Simulation summary

With rev-vdW-DF2, we obtain for an ordered monolayer of the sulfonic acid C12H26O3S (R-SO3H → RSO3* + H*, R = dodecyl, H* on a surface anion) on bare α-Al₂O₃(1-102) slab (4.11 molecules per nm², 1 per cell) (remark: not checked against measurements) a reaction energy per molecule (from the uncoated surface and the gas, negative if favourable) of -4.24 eV and a reaction energy per area (from the uncoated surface and the gas, negative if favourable) of -17.4 eV/nm².